{"formula": "aqueous conversion of [ZrCl(OH)3(H2O)2] (distorted octahedral, singlet) to [ZrCl(OH)3(H2O)3] (capped octahedral, singlet)", "case": "balanced with H2O(l)", "xc": "ωB97M-V/SMD//B3LYP-D4 with no outer waters", "remark": "not checked against measurements", "Gibbs energy change under standard-state conditions at 25 °C [kJ/mol]": 27.9}
{"formula": "tetragonal V3S", "sg": "I-42m, #121", "case": "cell and coordinates from the r²SCAN meta-GGA", "xc": "PBEsol + Boltzmann transport with a constant mean free path", "remark": "the same calculation in r2SCAN missed its lab check", "apparent carrier conc. n_Hall at 295 K (from magnitude of avg. R_H) [×10²² cm⁻³]": 3.90, "μ_Hall/ℓ (T = 295 K, MFP ℓ in nm) [cm² V⁻¹ s⁻¹]": 0.758}
{"formula": "hexagonal ReBe2", "sg": "P63/mmc, #194", "xc": "r²SCAN with spin–orbit coupling", "remark": "not checked against measurements", "spin-summed Fermi surface area [Å⁻²]": 30.3, "Fermi velocity averaged over the Fermi surface [×10⁵ m/s]": 6.08, "Fermi-level DOS per atom [states/(eV atom)]": 0.330}
{"formula": "hydroxylated α-cristobalite SiO2(101) (single silanols, 4.9 OH/nm²)", "case": "surface O atom (bonded to H and Si, and to Hf of the adsorbate; level with the adsorbate-free surface's top heavy atom) beside the adsorbed product of the step Hf-O-H* + InMe3 → Hf-O-InMe2* + CH4 (earlier: HfCl4 binds at O-H and loses Cl as HCl, then H2O replaces the grafted group's Cl with OH, releasing HCl (three times)), adsorbed at a surface density of 0.61 × 10¹⁴ per cm²", "xc": "PBEsol ΔSCF on r²SCAN+rVV10 geometries", "remark": "its lab check passed, but had no case like this; the product may have lower forms", "O 1s core-level binding energy (CLBE, from the surface's pre-adsorption vacuum level, aligned to one measured peak) [eV]": 539.39, "O 1s binding energy shift relative to the substrate peak [eV]": 1.44}
{"formula": "Σ5 (001) twist grain boundary in rock-salt MgO", "xc": "r²SCAN", "remark": "not checked against measurements", "work of separation W_sep to relaxed, clean crystal surfaces [J/m^2]": 0.35, "ideal work of cleavage of the bulk crystal on the GB planes [J/m^2]": 2.18}
{"formula": "clean Cu(111)", "case": "P atom (bonded to 3 C, and to Cu of the surface) of intact adsorbed PMe3, adsorbed at a surface density of 1.14 × 10¹⁴ per cm²", "xc": "r²SCAN ΔSCF on r²SCAN+rVV10 geometries", "remark": "not checked against measurements", "core-level P 2p3/2 binding-energy shift (relative to P bonded to 3 C in gaseous PMe3, after adding the adsorbate-free surface's work function) [eV]": -0.07, "initial-state part of the P 2p3/2 shift (relative to P bonded to 3 C in gaseous PMe3, after adding the adsorbate-free surface's work function) [eV]": 2.49, "final-state (screening) part of the P 2p3/2 shift (relative to P bonded to 3 C in gaseous PMe3, after adding the adsorbate-free surface's work function) [eV]": -2.56}
{"formula": "a-HfO2 with a surface OH coverage of 6.7 per nm²", "case": "reaction O-H* + Hf(MeCp)2Me(OMe) → O-Hf(MeCp)2Me* + MeOH (Hf(MeCp)2Me(OMe) = methoxo(methyl)bis(methylcyclopentadienyl)hafnium) at a full inhibitor layer of acetylacetone (enol) (bound by Hacac + OH* → C5H7O2* + H2O; 3.3 per nm²), less one molecule per cell,, surface cell area 1.19 nm²", "xc": "HSE06-D3(BJ)//r²SCAN+rVV10", "remark": "not checked against measurements; a spectator ligand has slipped on or left its metal; one patch of a glass that a learned potential made", "apparent activation energy relative to the separated reactants [eV]": 1.37, "E_TS − E_IS, with the adsorbed state as initial state (IS) [eV]": 2.30, "change in transition-state energy due to the inhibitor (inhibited − uninhibited, most favorable site on each) [eV]": 2.22}
{"formula": "reaction H2O* + O* → 2 OH* on Mo/Si-terminated tetragonal MoSi2(110)", "xc": "r²SCAN+rVV10//rev-vdW-DF2", "remark": "not checked against measurements", "ΔE_rxn (species adsorbed separately) [eV]": 0.01}
{"formula": "pristine p(2×2)-reconstructed Si(100) with buckled dimers", "case": "surface Si atom (bonded to 3 Si, and to C of the adsorbate; 0.3 Å below the adsorbate-free surface's top heavy atom) beside intact adsorbed RuCp2, adsorbed at a surface density of 0.85 × 10¹⁴ per cm²", "xc": "PBEsol ΔSCF on r²SCAN+rVV10 geometries", "remark": "its lab check passed, but had no case like this; partly dissociated, with a bond stretched by over 18%", "Si 2p3/2 core-level binding energy (CLBE, from the surface's pre-adsorption vacuum level, aligned to one measured peak) [eV]": 104.18, "Si 2p3/2 binding energy shift relative to the substrate peak [eV]": -0.16}
{"formula": "amorphous MoO3 with an OH density of 4.1 nm⁻², as a model of native Mo oxide", "case": "reaction O-H* + Ru(acac)3 → O-Ru(acac)2* + Hacac (Ru(acac)3 = tris(acetylacetonato)ruthenium), 1.46 nm² slab cell, gas phase at 10 Pa", "xc": "transition-state theory on HSE06-D3(BJ)//r²SCAN+rVV10", "remark": "r2SCAN+rVV10 missed its lab check on sticking probabilities; an electron probably moves on adsorption; an upper limit; from a constrained structure, not a true saddle; one patch of a glass that a learned potential made; the adsorbed molecule is an ion; with estimated vibrations", "base-10 logarithm of the per-site net rate in s⁻¹ at 150 °C, assuming no competing reactions": -6.3, "base-10 logarithm of the per-site net rate in s⁻¹ at 250 °C, assuming no competing reactions": -3.1, "base-10 logarithm of the per-site net rate in s⁻¹ at 350 °C, assuming no competing reactions": -1.9, "base-10 logarithm of the per-site net rate in s⁻¹ at 450 °C, assuming no competing reactions": -2.3}
{"formula": "transformation of H2O2 plus InCl2(SbH2)(H2O) into H2O plus InCl2(OSbH2)(H2O) under aqueous conditions", "case": "1 M undissociated species in pure water, implicit solvent only", "xc": "r²SCAN-D4/SMD//B3LYP-D4", "remark": "checked against only a few measurements", "G(products) − G(reactants) at 25 °C [kJ/mol]": -270.6}
{"formula": "InGaZnO4 quenched into the amorphous state at 270 K ps⁻¹", "case": "O atom (bonded to 1 In, 1 Ga and 1 Zn; 3.78 Å from the defect) at interstitial H (charge -1; as a hydroxyl; nearest metals Zn at 2.1 Å, Ga at 2.3 Å, Ga at 2.5 Å, In at 2.9 Å and In at 3.2 Å)", "xc": "HSE06 on r²SCAN geometries", "remark": "such values missed their lab check; a learned potential made the glass; metals trap two of the electrons, and in HSE06 such forms are almost never as stable as charge +1; includes a lasting rearrangement of the glass", "NQCC C_Q for ¹⁷O [MHz]": 6.50}
{"formula": "hydroxylated w-ZnO(0001) with a bridging OH coverage of 5.6 nm⁻²", "case": "surface Zn atom (bonded to 5 O; 1.2 Å below the adsorbate-free surface's top heavy atom; one of 2 alike) beside reacted H2S (split into SH (on Zn) and H (on O)), adsorbed at a surface density of 0.92 × 10¹⁴ per cm²", "xc": "r²SCAN on r²SCAN+rVV10 geometries", "remark": "the slab has an unscreened polarization field; other products may be lower", "ground-state Bader charge of Zn [e]": 1.33, "q_Bader(Zn) with the core hole (hole charge included) [e]": 1.91, "range (max − min) of Zn 2p3/2 shifts over like atoms in the initial-state approximation [eV]": 0.10}
{"formula": "hexagonal Ru", "sg": "P63/mmc, #194", "case": "freestanding 1.07 nm thick membrane with (0001) surface orientation, made, 5 layers of atoms, upper face decorated with ordered chlorine adatoms at an areal density of 7.9 nm⁻²", "xc": "r²SCAN", "relaxed interlayer spacing d_1,2 (layers numbered from the top) [Å]": 2.056, "relaxed interlayer spacing d_2,3 (layers numbered from the top) [Å]": 2.158, "relaxed interlayer spacing d_3,4 (layers numbered from the top) [Å]": 2.148}
{"formula": "tetragonal Ta4N5", "sg": "I4/m, #87", "case": "cell and coordinates from the r²SCAN meta-GGA", "xc": "GGA-PBEsol", "ρλ along the a axis at constant λ [×10⁻¹⁶ Ω m²]": 34.4, "ρλ along the c axis at constant λ [×10⁻¹⁶ Ω m²]": 7.13, "ρλ product (constant mean free path, from the direction-averaged conductivity) [×10⁻¹⁶ Ω m²]": 15.1}
{"formula": "growth of solid Ru2Si3 from vapor-phase reactants (2 RuH2(PF3)4 + 6 SiH2I2 → Ru2Si3 + 3 SiI4↑ + 8 PF3↑ + 8 H2↑)", "xc": "RPBE//rev-vdW-DF2", "remark": "this method missed its lab check, putting depositions too far uphill", "ZPE-uncorrected reaction energy (electronic energies only) [eV]": 0.73, "Gibbs reaction energy at 200 °C, all gases at 1 bar each [eV]": -6.64, "Gibbs reaction energy at 300 °C, all gases at 1 bar each [eV]": -8.02, "Gibbs reaction energy at 400 °C, all gases at 1 bar each [eV]": -9.39}
{"formula": "solid Mn(C5H4tBu)2", "case": "molecular crystal, SG P21/c, 2 f.u./primitive cell", "xc": "r²SCAN+rVV10//rev-vdW-DF2", "remark": "the same calculation in rev-vdW-DF2 missed its lab check on differences between like compounds", "vibrationless sublimation energy Δ_subE at 0 K [kJ/mol]": 115.9, "latent heat of sublimation at 298 K, estimated by subtracting 2RT from the static energy [kJ/mol]": 111.0}
{"formula": "atomic C on the W(110) surface", "case": "1.8 C atoms/nm², most stable site", "xc": "rev-vdW-DF2", "height h of C above the top atoms of the bare surface [Å]": 1.13, "C–W NN distance [Å]": 2.00, "Bader charge on C [e]": -1.17}
{"formula": "Mo(CO)6 adsorbed on the Mo(110) surface precovered with 9.1 × 10^14 O atoms/cm²", "case": "supercell area of 1.75 nm²", "xc": "rev-vdW-DF2", "remark": "this method missed its lab check on clean surfaces", "adsorption energy, with more negative values meaning stronger binding [eV]": -3.37, "ΔΔE_ads vs. clean surface (positive = weaker binding) [eV]": 1.32}
{"formula": "regular Si-O bonding site near the all-amorphous interface of SiO2 on InGaZnO4", "case": "0.1 Å into the amorphous InGaZnO4 from interface 2, total charge 0, reaction: Si-O + HF → Si-F + H-O", "xc": "r²SCAN+rVV10", "remark": "one path at one site in one model; may include a change elsewhere in the stack; not checked against measurements", "forward activation energy [eV]": 1.46, "activation energy for the reverse reaction, E_a,r [eV]": 1.22, "reaction energy, ΔE [eV]": 0.24}
{"formula": "amorphous-phase Ga2O3", "case": "O atom (bonded to 3 Ga; 3.11 Å from the defect) at an O vacancy (charge 0; the missing O was bonded to 3 Ga; nearest metals Ga at 1.4 Å, Ga at 1.5 Å, Ga at 2.3 Å, Ga at 3.2 Å and Ga at 3.6 Å)", "xc": "LAK on r²SCAN geometries", "remark": "such values missed their lab check; a learned potential made the glass", "NQCC C_Q for ¹⁷O [MHz]": 5.23}
{"formula": "aqueous Si-N scission with HF2⁻ as the etching species (Si(NH2)3-NHBH2 cluster for SiBN)", "case": "plus 3 explicit H2O, etchant conc. 1 M, proceeding associatively", "xc": "B3LYP-D4/C-PCM", "remark": "this method missed its lab check; probably overstates the barrier, as another protonated group would leave first; a lower path may exist; ωB97M-V's Si-N barriers are far below those from measured etch rates", "ΔG at 25 °C from the lower to the upper of the two points defining the ωB97M-V barrier [kJ/mol]": 99.2}
{"formula": "gas-phase dissociative ionization e⁻ + SiHMe(OEt)2 → SiMe(OEt)2⁺ + H + 2 e⁻", "xc": "PBE0-D3(BJ)//ωB97X-D3(BJ)", "remark": "not checked against measurements", "thermodynamic threshold (T = 0 K) [eV]": 9.65}
{"formula": "rock-salt TaC", "case": "Ta vacancy (V_Ta)", "xc": "r²SCAN", "remark": "not checked against measurements", "elastic dipole P, with P_ij = P δ_ij (positive for expansion of the host) [eV]": -5.2}